Calculated properties

compound & method & remark & result \\
\hline
As for Si in plane 2 (site 1, with 4 Si as neighbours) at a contact of amorphous Ti0.50Si0.50 on Si, wide sample 3 & a tunnelling model on r2SCAN (our DFT code, unrelaxed) & - & log10 of the specific contact resistivity in Ω·cm² -9.37 \\
N hopping along O-Si⁴⁺-NH(for O) in amorphous SiO2, model C (around 33: Si-O-Si 126° and 155°) & r2SCAN (VASP, on a learned potential's structure) & - & hop reaction energy (E_FS − E_IS) -0.794 eV; migration barrier 1.86 eV \\
P hopping along Si⁰-Si²⁺-O at a Si(110)/SiO2 interface, model E (entry 30: Si-Si 2.35 Å, Si-O-Si 138°) & HSE06 (CP2K, on relaxed structures) & - & defect formation energy E_form, taking the atom in crystalline silicon as the reference 2.49 eV; hop reaction energy (E_FS − E_IS) -0.212 eV \\
surface oxygen on a monolayer Ru film on Pt(111) after 25 × 10⁻⁶ Torr·s of O2 at 450 K & the mean of r2SCAN and BEEF-vdW & - & differential O adsorption energy at the final coverage -2.27 eV; average adsorption energy per O atom -2.71 eV \\
B diffusion along the Si²⁺-O-Ge path with Ge on the Si⁴⁺ site (across 28, Si-O-Si bond angle 158°) in Si(001)/SiO2 interface model B at a strain of -5.0% & DFT-HSE06 & - & defect formation energy E_form, taking the atom in crystalline silicon as the reference 2.21 eV; hop reaction energy (E_FS − E_IS) -0.682 eV \\
O/Ru(0001) after exposure to 1000 L of O2 at 250 K & kinetic Monte Carlo on PET-MAD (a learned potential) & - & O adatom coverage 0.91 ML \\
HF attack on F2(H3SiO)Si–OSiH3 & OrbMol (a learned potential, on PBE0 structures) & - & E_a 0.804 eV; E(products) − E(reactants) -0.101 eV \\
Se migration along the Si⁰-Si²⁺-O path at the Si(001)/SiO2 interface under -1.5% strain (model B, entry 21, Si-Si bond length 2.35 Å, Si-O-Si bond angle 142°) & DFT-HSE06 & - & hop reaction energy (E_FS − E_IS) 2.75 eV; migration barrier 3.61 eV \\
a Σ27(552) grain boundary in Mo with O in hole 3 and its roomy atom taken out and S for its tight atom & DFT-r2SCAN & - & segregation energy per point defect -2.36 eV; grain boundary excess volume 1.01 Å; specific grain boundary resistance 1.263 fΩ m² \\
S for Si in the film (site 7, with 7 Ti, 2 Ge and 1 Si as neighbours) at a contact of amorphous Ti0.50(Si,Ge)0.50 on Si0.5Ge0.5, wide sample 3 & PET-MAD (a learned potential, unrelaxed) & - & segregation energy relative to the bulk -2.24 eV \\
W Σ5(310) GB + H_i (site 1, ×2 cell) & PET-MAD (a learned potential, grain ang: 16, relaxed ang: 12) & - & segregation energy per point defect -1.07 eV; grain boundary excess volume 0.354 Å \\
C-doped Cu Σ13(134) GB (C_i at site 1 + C_Cu at the tight site) & r2SCAN (our DFT code, on a learned potential's structure, mesh ang: 48) & - & segregation energy per point defect -1.35 eV; γ_GB -0.375 J/m² \\
B hopping along CH2(for O)-Si⁴⁺-NH(for O) at a thick rough Si(001)/SiO2 interface, model C (around 24: Si-O-Si 136° and 125°) at -2.0% strain with charge +1 & PET-MAD (a learned potential) & - & hop reaction energy (E_FS − E_IS) -0.621 eV; migration barrier 2.08 eV \\
oxygen adsorbed on Pd(111) strained by +4% & HSE06 (VASP, free layers: 2, layers: 4) & - & O adatom adsorption energy (1/4 ML) -1.41 eV; incremental adsorption energy of O from 1/4 to 1/2 ML coverage -0.797 eV; Δφ(θ = 1/4 ML) 0.72 eV \\
oxygen adsorbed on Ir(111) strained by -2% & BEEF-vdW (VASP, free layers: 2, k points: 12, layers: 6) & - & O adatom adsorption energy (1/4 ML) -1.47 eV; incremental adsorption energy of O from 1/4 to 1/2 ML coverage -1.09 eV; adsorption energy of oxygen on increasing the coverage from 1/2 to 1 ML 0.0305 eV; Δφ(θ = 1/4 ML) 0.29 eV; out-of-plane O vibration frequency at 1/4 monolayer 499 cm-1 \\
oxygen adsorbed on Ti(0001) strained by -3% & the mean of r2SCAN and BEEF-vdW & - & O adatom adsorption energy (1/4 ML) -6.02 eV; incremental adsorption energy of O from 1/4 to 1/2 ML coverage -5.54 eV; adsorption energy of oxygen on increasing the coverage from 1/2 to 1 ML -4.69 eV; Δφ(θ = 1/4 ML) -0.18 eV; out-of-plane O vibration frequency at 1/4 monolayer 469 cm-1; energy change on swapping the surface and subsurface layers under oxygen 0.00 eV atom⁻¹ \\
As for Si in plane 5 (site 1, with 2 Ge and 2 Si as neighbours) at a contact of amorphous Ti0.50(Si,Ge)0.50 on Si0.5Ge0.5, sample 2 & a tunnelling model on r2SCAN (VASP, relaxed, k points: 4) & - & log10 of the specific contact resistivity in Ω·cm² -9.50 \\
a (11-24) grain boundary in Ru with C for its tight atom & DFT-r2SCAN & - & segregation energy per point defect -0.755 eV; γ_GB 1.57 J/m²; grain boundary excess volume 0.411 Å; specific grain boundary resistance 0.7488 fΩ m² \\
Σ13(510) grain boundary in Mo with B at interstitial sites 1 and 2 & PET-MAD (a learned potential) & - & segregation energy per point defect -2.71 eV; γ_GB -1.74 J/m²; grain boundary excess volume 0.567 Å \\
sample 3 of the Si0.5Ge0.5/amorphous Ti0.33(Si,Ge)0.67 junction with In in place of Si at film site 1 (neighboring atoms: 2 Ge and 2 Si) & r2SCAN (VASP, relaxed, spin orbit: False) & - & segregation energy relative to the bulk -0.521 eV; change in electron barrier height (ΔΦ_B,n) 0.179 eV; ΔV on dopant incorporation 7.82 Å^3 \\
Si hopping along Si⁰-Si²⁺-CH2(for O) at a Si(001)/SiO2 interface, model B (entry 46: Si-Si 2.34 Å, Si-O-Si 150°) at +1.4% strain & PET-MAD (a learned potential) & - & hop reaction energy (E_FS − E_IS) -0.0581 eV; migration barrier 0.505 eV \\
O2 on Co(0001), with oxygen at 1/2 ML & BEEF-vdW (Quantum ESPRESSO) & may be unconverged & initial work function before O2 adsorbs 6.56 eV \\
oxygen on a monolayer of Pt on Ir on Pt(111) & r2SCAN (our DFT code) & - & O adatom adsorption energy (1/4 ML) -1.19 eV; Δφ(θ = 1/4 ML) 0.45 eV \\
a-SiO2 model B, Se migration path Si(4+)-O-Al (Si(4+) replaced by Al, across #2, Si-O-Si 117 deg) & r2SCAN (CP2K, relaxed) & - & defect formation energy E_form, taking the atom in crystalline silicon as the reference -0.0378 eV; hop reaction energy (E_FS − E_IS) -1.43 eV \\
Si-site As at the junction of amorphous Mo0.33Si0.67 with Si (sample no. 1, layer 1, site no. 1, local environment: 1 Mo, 4 Si) & DFT-r2SCAN & - & ΔV on dopant incorporation 4.27 Å^3; energy remaining after the dopant is removed -0.00036 eV; magnitude of the residual volume change after removing the dopant 0.67 Å^3 \\
Σ5(310) GB in Ir with B substituted at the compressed site & PET-MAD (a learned potential) & - & segregation energy per point defect 0.58 eV; grain boundary excess volume 0.972 Å \\
substitutional Al on Si site 3 of plane 2, with 4 Si nearest neighbors, in sample 1 of an amorphous Ti0.33Si0.67 contact to Si & a tunnelling model on r2SCAN (VASP, relaxed) & - & log10 of the specific contact resistivity in Ω·cm² -9.14 \\
Σ3(111) grain boundary in Mo with C at interstitial site 1, O at interstitial site 3 and substitutional O at the tight site & PET-MAD (a learned potential) & - & segregation energy per point defect -1.43 eV; grain boundary excess volume 1.34 Å \\
Ga for Si in plane 3 (site 1, with 4 Si as neighbours) at a contact of amorphous Ti0.50Si0.50 on Si, sample 2 & DFT-r2SCAN & - & ΔV on dopant incorporation -0.584 Å^3; energy remaining after the dopant is removed 0.00055 eV; magnitude of the residual volume change after removing the dopant 0.021 Å^3 \\
O* on the Re monolayer of Re/Pd/Au(111) with +2% applied strain & r2SCAN (VASP, free layers: 2, k points: 12, layers: 4) & - & O adatom adsorption energy (1/4 ML) -4.58 eV; incremental adsorption energy of O from 1/4 to 1/2 ML coverage -3.06 eV; adsorption energy of oxygen on increasing the coverage from 1/2 to 1 ML -3.05 eV; out-of-plane O vibration frequency at 1/4 monolayer 377 cm-1 \\
Si-site Sb at the junction of amorphous Ti0.62Si0.38 with Si (sample no. 2, layer 1, site no. 3, local environment: 4 Ti, 3 Si) & DFT-r2SCAN & - & ΔV on dopant incorporation 8.04 Å^3; energy remaining after the dopant is removed 0.00040 eV; magnitude of the residual volume change after removing the dopant 0.067 Å^3 \\
oxygen on Ni(111) at +4% strain & r2SCAN (our DFT code) & - & O adatom adsorption energy (1/4 ML) -2.59 eV; Δφ(θ = 1/4 ML) 0.81 eV \\